First-principles data

According to r2SCAN+rVV10, Sr2TeS (P4/mmm) has an electron effective mass of 0.37 m_e. At the r2SCAN+rVV10 level, GeOF2 (P2_1) shows an electron effective mass of 0.58 m_e. According to r²SCAN, TlCrO4F (C2/m) has an electron effective mass of 1.80 m_e. According to r2SCAN+rVV10, BaAgAsSe3 (C2/m) has an electron effective mass of 0.53 m_e. At the r2SCAN+rVV10 level, C20H42S2 (P-1) shows an electron effective mass of 2.20 m_e. At the r²SCAN level, SrHg2CdF8 (I-4m2) shows an electron effective mass of 0.46 m_e. At the r²SCAN level, cubic MoO3 shows an electron effective mass of 0.24 m_e. At the r2SCAN+U level, BiV5O10 (C2/m) shows an electron effective mass of 3.20 m_e. At the r²SCAN level, TaGaSr4O8 (Cmmm) shows an electron effective mass of 1.20 m_e. At the r2SCAN+U level, CuNiF6 (R-3) shows an electron effective mass of 22.00 m_e. According to r2SCAN+rVV10, BaCsAsSe4 (P2_1/m) has an electron effective mass of 0.68 m_e. According to r2SCAN+rVV10, C13H10O3S4 (P-1) has an electron effective mass of 4.90 m_e.